Computed values

Task: estimate the detailed balance with unit sticking on rev-vdW-DF2 result for H2_ads on rhodium (100) (remark: this method missed its lab check on binding energies; some starts fell apart, so it may be short-lived).
Answer: log10 of the desorption rate constant in s⁻¹ (200 °C) 11.3, log10 of the desorption rate constant in s⁻¹ (300 °C) 11.2 and log10 of the desorption rate constant in s⁻¹ (400 °C) 11.2

Task: estimate the rev-vdW-DF2 result for the reaction SiH2Cl2* → SiH2Cl* + Cl* on Si-terminated NbSi2(10-12) precovered with 9.1 Cl per nm² (1.53 nm² cell) (remark: not checked against measurements; the surface itself rearranges; the layer rearranges into a lower form than its reference; an adsorbed state may be short-lived; it may split as it lands; the layer rearranges into a higher form than its reference, and a lower one may exist; the layer has a lower arrangement that the search missed; the search may have missed a lower arrangement of the layer; may include a further rebuilding of the surface).
Answer: reaction energy (each species adsorbed separately) 0.11 eV

Task: estimate the LAK on r2SCAN geometries result for BAs (space group F-43m) doped with 5.7×10²⁰ cm⁻³ Ge occupying 1.56% of the B sublattice (periodically repeated neutral dopants, lattice constants fixed at the undoped r2SCAN values, no SOC) (remark: not checked against measurements).
Answer: band velocity relative to the undoped band's (corrected for the array's band folding, at the Fermi surface) 0.99, spectral weight kept by the unfolded band (at the Fermi surface) 71 %, share of the band on Ge (at the Fermi surface) 6.9 % and share of the band on the replaced atom before doping (at the Fermi surface) 0.7 %

Task: estimate the HSE06 ΔSCF on r2SCAN+rVV10 geometries result for a C atom (in C5H4F3O2, which has no bond to the surface; bonded to 3 H and C) of reacted trifluoroacetylacetone (enol) (split into C5H4F3O2 (with no bond to the surface) and H (on N)) on β-Si3N4(0001) slab terminated by 6.0 NH2 and 6.0 NH per square nanometer of surface (adsorbed at an areal density of 0.67/nm²) (remark: not checked against measurements; other products may be lower).
Answer: core-level C 1s binding-energy shift (relative to C bonded to 3 H and C in gaseous Htfac) -2.61 eV

Q: What does r2SCAN+rVV10 give for a loss peak (mostly the O-H stretch of OH bonded to Si) in the infrared difference spectrum (after less before, reacting groups only, field normal to the surface, 20 cm-1 line width) of the step O-H* + Hf(NMe2)4 → O-Hf(NMe2)3* + HNMe2 on Si0.5Ge0.5(100) with OH at each dimer's Si site and H at its Ge site, arranged on alternate sides of the dimer row (cell area 1.2 nm²) (remark: one random arrangement of the alloy; the product may have lower forms)?
A: The harmonic wavenumber is 3804 cm-1.

Q: What does r2SCAN+rVV10 on rev-vdW-DF2 geometries give for an ordered monolayer of the phosphonic acid C2H7O3P (R-PO(OH)2 → RPO3H* + ½ H2, R = ethyl) on bare Al(111) surface (3.63 molecules/nm², 1 per cell) (remark: this kind of calculation missed its lab check; such changes were mostly too negative; a thicker slab binds a little more weakly)?
A: The change in work function on coating is -1.77 eV.

Task: estimate the HSE result for vanadium (V, which isn't a vacancy) on Si's site next to interstitial H in 4H-SiC (space group P63mc) (4H polytype, charge -2, spin 1, on the quasi-cubic site of Si, about Cs symmetry, nucleus: V with 1 H at 1.70 Å and 4 C at 2.05 to 2.10 Å, part of the defect and with the most spin) (remark: transition-metal guests' couplings missed their lab check; the orbital term is left out, and may be large).
Answer: isotropic ⁵¹V hyperfine coupling a -75.0 MHz and axial ⁵¹V hyperfine coupling b (A∥ = a + 2b) 9.51 MHz

Q: What does PBEsol on r2SCAN geometries give for vacancy-mediated migration of indium in Mo3Si (trimolybdenum silicide) (space group Pm-3n) (at a Mo lattice site with a paired Mo vacancy, rich limits bounded by the pure elements or by spontaneously forming vacancies, no competing compounds included) (remark: the same calculation in r2SCAN missed its lab check; an upper bound; diffusion in real samples may be far faster)?
A: The activation energy of diffusion with equilibrium vacancies (Mo-rich) is 4.15 eV and the activation energy of diffusion with equilibrium vacancies (Si-rich) is 3.65 eV.

Task: estimate the r²SCAN result for an O vacancy near the interface of SiO2 on Si-strained Si0.5Ge0.5(001) (2.0 Å into the amorphous SiO2 from interface 1, total charge +1, reaction: among the atoms of Si-H-Si, a step that breaks Si-H and forms Si-Si and O-H) (remark: one path at one site in one model; a more direct path may be much lower; not checked against measurements).
Answer: forward barrier 2.70 eV

Task: estimate the LAK on r2SCAN geometries result for an In atom (bonded to 5 O; 3.28 Å from the defect) at an O vacancy (charge 0; the missing O was bonded to 1 In and 2 Ga; nearest metals Ga at 1.4 Å, Ga at 1.5 Å, In at 3.3 Å, In at 3.4 Å and Ga at 3.5 Å) in a-InGaZnO (In:Ga:Zn = 1:2:1) (remark: such values missed their lab check, which had only other elements; a learned potential made the glass; includes a lasting rearrangement of the glass).
Answer: quadrupole coupling C_Q of ¹¹⁵In 240 MHz

Task: estimate the HSE06 on r2SCAN geometries result for an O atom (bonded to 1 Ga and 3 Zn; to 4 Zn without the defect; 3.56 Å from the defect) at an O vacancy (charge +2; the missing O was bonded to 1 Ga and 2 Zn; nearest metals Zn at 1.9 Å, Ga at 2.4 Å, Zn at 2.4 Å, Ga at 2.7 Å and Zn at 2.8 Å) in amorphous Ga-Zn oxide (Ga:Zn = 1:1) (remark: such values missed their lab check; a learned potential made the glass).
Answer: quadrupole coupling C_Q of ¹⁷O 3.40 MHz

Task: estimate the PBE0-D3(BJ)//ωB97X-D3(BJ) result for the gas-phase abstraction Co(tmeda)Cl2 + OH → Co(CH3N(CH3)CH2CHN(CH3)CH3)Cl2 + H2O (tmeda: tetramethylethylenediamine) (remark: the same calculation in ωB97M-V missed its lab check on transition metals' reaction enthalpies; spin-contaminated).
Answer: reaction enthalpy at 298 K -105.6 kJ/mol

Q: What does r2SCAN+rVV10 on rescaled rev-vdW-DF2 geometries give for H out-diffusion at the Mo(111) surface (1.9 H atoms/nm², from the lowest-energy site at a depth of 2.15–4.3 Å to the lowest-energy site within 2.15 Å below the surface) (remark: the same calculation in rev-vdW-DF2 missed its lab check)?
A: The overall barrier (without zero-point energy) is 0.27 eV.

Q: What does GGA-PBEsol give for an isolated Ti adatom on Au(100) (remark: the same calculation in r2SCAN+rVV10 missed its lab check on metal adatoms; the adatom is metastable, as it's lower once it enters or rearranges the surface; functionals disagree on its spin)?
A: The adsorption energy from the free atom (negative if bound) is -5.167 eV.

Task: estimate the HSE result for Ti_Ta in the TiN(001)/a-Ta2O5/TiN(001) stack with 5.2 excess O per nm² (interface 1, 2.6 Å from the electrode's outermost plane, site bonded to 1 N and 6 O, 8.6×10¹³ /cm²) (remark: one site in one model; a hybrid's energy for a metal is a doubtful reference; not checked against measurements).
Answer: formation energy at the electrode's Fermi level (against hcp Ti and bcc Ta) -0.22 eV

Task: estimate the r2SCAN-D4//ωB97X-D3(BJ) result for the gas-phase protolysis Pt(CH3)2Cp(OH) + H2O → Pt(CH3)Cp(OH)2 + CH4 (remark: the same calculation in ωB97M-V missed its lab check on transition metals' reaction enthalpies).
Answer: reaction enthalpy at 298 K 17.2 kJ/mol